Computed values

We ran HSE06 hybrid DFT on a (0001)-oriented surface of La2O3 [R-3c, rhombohedral] (film thickness 10.3 Å) and found that its IP is 3.56 eV.